Sm₂Mn₂Fe₁₅ in R3̄m, no. 166 | PBE | atomic volume: 13.1 Å^3/atom